Calculated properties

According to HSE06 + SOC, hole-type charge carriers in beta-BaZrF6 has a thermopower at 300 K for a doping level of 1e+18 cm⁻³ of 680 μV/K, a thermopower at 300 K for a doping level of 1e+19 cm⁻³ of 483 μV/K, a thermopower at 300 K for a doping level of 1e+20 cm⁻³ of 291 μV/K and a thermopower at 300 K for a doping level of 1e+21 cm⁻³ of 132 μV/K.